First-principles data

r²SCAN run on HfSiC2 (R3m, No. 160), (11-20) face, 9.9 Å thick film finished: average nearest-neighbor distance = 1.927 Å, extent of the slab's atomic coordinates along the surface normal = 8.584 Å, min. internuclear distance = 1.807 Å
HSE06 run on BiSbTe3 (R3m, No. 160), sheet, 1 ML (remark: doubtful) finished: CBM depth below vacuum = 4.32 eV
r²SCAN run on TiSi3O8 (P3m1, No. 156) finished: average volume per atom = 18.6 Å^3/atom
GGA-PBE run on MoOS (P4/nmm, No. 129), sheet, 1 ML finished: workfunction = 5.14 eV
GGA-PBE run on TaAg3 (Pm-3m), (111) surface, 4.8 Å film finished: surface energy per unit area = 0.76 J m⁻²
GGA-PBE run on ullmannite-type PdSbS (P213), Sn substituting for Sb, 1 in 8 finished: substitution energy = -0.20 eV
HSE06 run on Sn2Pb3Ge3Te2Se6 (Cm, No. 8) finished: calculated bandgap energy = 1.23 eV
GGA-PBEsol run on TiMo (Pm-3m, No. 221), hafnium at the titanium position, 1 out of 16 finished: substitution energy = 0.26 eV
LDA run on InGaSe2 (P3m1, No. 156) finished: average volume per atom = 25.4 Å^3/atom
PBE+D3(BJ) run on MnBiSbTe4 (R3m, No. 160), sheet, 2L finished: CBM depth below vacuum = 4.08 eV
LDA run on CaCuP (P63/mmc), (11-20) surface, 8.0 Å film finished: CBM depth below vacuum = 3.20 eV
PBEsol+D3(BJ) run on Ca2Au2Pb (P4/mbm, No. 127), (100) face, 11.7 Å thick film (remark: doubtful) finished: DOS near E_F (about ±0.2 eV) = 0.487 states/eV per atom
GGA-PBEsol run on CuTaO3 (R-3c, No. 167), (11-20) face, 7.8 Å thick film finished: ionization energy = 5.71 eV
GGA-PBE run on nickel (Ni) (I4/mmm, No. 139), neutral interstitial hydrogen, 27-atom supercell at +1.5% (001) epitaxial strain finished: displacement d_max of the most displaced host atom = 0.039 Å
PET-OMat-S (machine-learned potential) run on W2Mo (Fmmm, No. 69) finished: average volume per atom = 16.0 Å^3/atom
GGA-PBEsol run on Mg4ZnO5 (Immm) finished: electron effective mass m* = 0.31 m_0
SevenNet-l3i5+D3(BJ) (machine-learned potential) run on trilithium bismuthide (Li3Bi) (P63/mmc, No. 194), antimony at the bismuth position, 1 out of 6 finished: substitution energy = -0.41 eV
r²SCAN run on Ga5Al2Sb7 (Imm2, No. 44) finished: calculated widest gap in the density of states around E_F = 0.762 eV, calculated ε(lowest unoccupied) − ε(highest occupied) = 0.762 eV
GGA-PBEsol run on Cd3ZnS2Se2 (R3m) finished: calculated E_g (direct) = 0.527 eV
GGA-PBE run on TiV3O8 (Immm), (010) surface, 9.7 Å film finished: DOS near E_F (about ±0.2 eV) = 0.303 states/eV per atom, near-E_F spin polarization = 98.37 %, largest local magnetic moment (spin contribution) = 1.320 Bohr magnetons
GGA-PBE run on Ta (Im-3m), In substituting for Ta, 1 in 32 finished: a-axis length = 3.325 Å, average bond length at the dopant site (8 nearest neighbors) = 2.944 Å, volumetric strain based on volume per atom = 0.487 %
PBEsol+D3(BJ) run on Na3Bi (Fm-3m), neutral Na vacancy (next to 4 Bi and 4 Na), 32-atom cell (remark: doubtful) finished: net magnetic moment of the simulation cell (spin only) = 0.002 Bohr magnetons, largest local magnetic moment (spin contribution) = 0.000 Bohr magnetons
GGA-PBE run on CeCu2Ge2 (I4/mmm, No. 139), antimony at the germanium position, 1 out of 10 (remark: doubtful) finished: DOS near E_F (about ±0.4 eV) = 1.162 states/eV per atom, near-E_F spin polarization = 62.52 %, net magnetic moment of the simulation cell (spin only) = 3.864 Bohr magnetons
r²SCAN run on Ge3SSeTe (Cm), (010) surface, 8.0 Å film (remark: doubtful: it includes the strain energy of another functional's geometry) finished: surface energy per unit area = 0.21 J m⁻²